DFT results

crystal & space group & system & theory & remark & result \\
\hline
ScBiO4 & Cmmm & Y substituting for Sc, 1 in 4 & DD-r2SCANH & - & calculated occupied-unoccupied gap 2.195 eV \\
AsSr$_2$ & I4/mmm & neutral missing Sr atom ($\mathrm{v_{Sr}}$) (8-fold site), supercell of 30 atoms & PBE0 & doubtful: the moment doesn't fit the electron count, so bands are partly filled on this k-mesh & calculated occupied-unoccupied gap 0.000 eV; total spin moment per cell 1.5 μB; maximum spin magnetic moment on a single atom 0.055 μB \\
MgPb$_7$Se$_8$ & P-1 & Pb-site In ($\mathrm{In_{Pb}}$) (site 3 of 4), 1 out of 14 & DFT-PBEsol & - & calculated occupied-unoccupied gap 0.000 eV \\
Sr2In4O7N & P1 & close pair & r2SCANh & - & calculated occupied-unoccupied gap 1.328 eV; total spin moment per cell 2 μB; maximum spin magnetic moment on a single atom 0.802 μB \\
Si$_6$Sn & C2/m & neutral interstitial Si ($\mathrm{Si_{i}}$), supercell of 42 atoms & SCAN & - & calculated occupied-unoccupied gap 0.000 eV \\
Bi$_2$MoO$_6$ & P4$_2$/mnm & Bi-site Ti ($\mathrm{Ti_{Bi}}$), 1 out of 8 & HISS & - & calculated occupied-unoccupied gap 1.900 eV; total spin moment per cell 1 μB; maximum spin magnetic moment on a single atom 0.568 μB \\
Sn2Si3Ge5 & Cm & Ga substituting for Si (site 1 of 3), 1 in 9 & DFT (LDA) & - & calculated occupied-unoccupied gap 0.000 eV \\
MoNi$_3$ & Pm-3n & neutral missing Ni atom ($\mathrm{v_{Ni}}$), supercell of 32 atoms & DFT-HSE06 & - & calculated occupied-unoccupied gap 0.000 eV \\
ordered InP$_{0.4}$Sb$_{0.6}$ & Cm & In-site Sn ($\mathrm{Sn_{In}}$) (site 3 of 5), 1 out of 15 & DFT-HSE06 & - & calculated occupied-unoccupied gap 0.000 eV \\
TlSe-type InGaTe2 & I4/mcm & - & MS-PBEl & - & calculated occupied-unoccupied gap 0.000 eV \\
RuGaF6 & R-3 & neutral Ga-on-Ru antisite, 32-atom cell & HLE16 & - & calculated occupied-unoccupied gap 0.669 eV \\
As$_3$In$_7$NP$_3$ & Imm2 & neutral missing In atom ($\mathrm{v_{In}}$) (site 6 of 7), supercell of 28 atoms & DFT-PBEsol & doubtful: the moment doesn't fit the electron count, so bands are partly filled on this k-mesh & calculated occupied-unoccupied gap 0.000 eV \\
B$_2$MnO$_6$Ti & R-3 & neutral interstitial Li ($\mathrm{Li_{i}}$), supercell of 40 atoms & DD-RSH-CAM & - & calculated occupied-unoccupied gap 0.000 eV; total spin moment per cell 21 μB; maximum spin magnetic moment on a single atom 4.684 μB \\
Al$_5$AsP$_3$Sb & R3m & As-site Ge ($\mathrm{Ge_{As}}$), 1 out of 4 & DFT-HSE06 & - & calculated occupied-unoccupied gap 0.000 eV \\
Fe4TiSi3 & P4/mmm & Sn substituting for Si (site 1 of 3), 1 in 12 & optB88-vdW & - & calculated occupied-unoccupied gap 0.000 eV \\
Ga3NAs2 & C2221 & Pb substituting for Ga (next to 2 N), 1 in 12 & DFT-HSE06 & - & calculated occupied-unoccupied gap 0.000 eV \\